Computed values

Task: estimate the r²SCAN+D3(BJ) result for BSeF (P3m1) (remark: without LO-TO splitting).
Answer: highest zone-center phonon frequency 1207 cm-1

Task: estimate the TM result for LaIr3Pt2 (P6/mmm).
Answer: density of states within about 0.2 eV of the Fermi level 0.801 states/eV per atom

Q: What does r²SCAN give for NbMo2 (P4/nmm)?
A: The resistivity from phonons at 300 K (in the basal plane) is 5.372 μΩ cm, the resistivity from phonons at 300 K (along c) is 7.326 μΩ cm, the electron-phonon coupling constant λ is 0.281 and the electrons' mean free path at 300 K is 16.87 nm.

Task: estimate the GGA-PBEsol result for Au3In (Pm-3m).
Answer: formation energy -0.1 eV/atom

Task: estimate the HSE06+D3 result for H2HgF4 (C2/m) (at 6 GPa) (remark: doubtful: two programs disagree under rVV10).
Answer: computed band gap 4.3 eV

Q: What does GGA-PBEsol give for Hf2ScN (P63/mmc) (-2.4% uniaxial strain along [11-20])?
A: The lowest optical phonon at the zone centre (negative if imaginary) is 35.77 cm⁻¹.

Task: estimate the LAK result for C54 titanium digermanide (Fddd).
Answer: density of states within about 0.2 eV of the Fermi level 0.329 states/eV per atom

Task: estimate the MACE-MPA-0 (machine-learned potential) result for Ti3VC2Ge2 (P3m1) (remark: without LO-TO splitting).
Answer: highest zone-center phonon frequency 601 cm-1

Q: What does GGA-PBEsol give for Cd2Zn3Se3Te2 (R3m) (-1% biaxial strain in the (11-20) plane)?
A: The lowest optical phonon at the zone centre (negative if imaginary) is 23.79 cm⁻¹.

Task: estimate the SevenNet-0 (machine-learned potential) result for Pt2Zn2Si (P-3m1) (remark: without LO-TO splitting).
Answer: highest zone-center phonon frequency 267 cm-1

Q: What does r²SCAN give for BeCu2SnSeS3 (P1) (at 10 GPa)?
A: The volume is 17 Å³/atom.

Q: What does r²SCAN give for Ba3LaO4 (C2/m) (-4.5% biaxial strain in the (001) plane)?
A: The density of states within about 0.2 eV of the Fermi level is 0.223 states/eV per atom, the energy relative to the unstrained cell is 44.09 meV/atom and the mean in-plane stress, positive in tension is -8.343 GPa.